Zr5Pb3Sb in P63/mcm, neutral Pb(Zr) (8-fold site), cell size N_atoms = 36; BEEF-vdW; density of states within about 0.4 eV of the Fermi level 0.595 states/eV per atom
TaIr in Pmma, Nb(Ta) (site 2 of 2), Nb doping level: 8.33%; r2SCAN; density of states within about 0.4 eV of the Fermi level 0.731 states/eV per atom
Y2Rh3Au in R-3m, Ni(Au), 1 out of 4; HISS; density of states within about 0.4 eV of the Fermi level 0.588 states/eV per atom
face-centered cubic Co, W(Co), 1 out of 27; PBEsol; density of states within about 0.4 eV of the Fermi level 1.196 states/eV per atom; spin polarisation near the Fermi level -53.73 %; largest spin moment on one atom 1.672 μB
Mg2Au2Ag in P4/mbm, Li(Ag), 1 out of 8; r2SCAN; density of states within about 0.4 eV of the Fermi level 0.294 states/eV per atom
Chevrel-phase Mo6BiSe8; LDA; density of states within about 0.4 eV of the Fermi level 0.427 states/eV per atom
Pt3In in C2/m, neutral V(Pt) (site 3 of 3), cell size N_atoms = 32; HSE06; density of states within about 0.4 eV of the Fermi level 0.425 states/eV per atom
EuIrAl4Si2 in P4/mmm, Mn(Ir), 1 out of 4; HSE06 (remark: doubtful: the result may owe much to the strain of another method's geometry); density of states within about 0.4 eV of the Fermi level 0.208 states/eV per atom; spin polarisation near the Fermi level -4.04 %; net spin moment of the cell 30 μB
La7Ir2Te2 in Imm2, neutral Te(Ir), cell size N_atoms = 33; HSE06; density of states within about 0.4 eV of the Fermi level 0.800 states/eV per atom
La5Ge2Sb in Fmmm, neutral Ge(i), cell size N_atoms = 32; SOGGA; density of states within about 0.4 eV of the Fermi level 0.997 states/eV per atom
AuCuSi in F-43m, neutral O interstitial, 24-atom cell; r2SCAN; density of states within about 0.4 eV of the Fermi level 0.320 states/eV per atom
Nb14MoRh in P4/mmm, neutral V(Nb) (site 1 of 5), cell size N_atoms = 32; PBEsol; density of states within about 0.4 eV of the Fermi level 1.095 states/eV per atom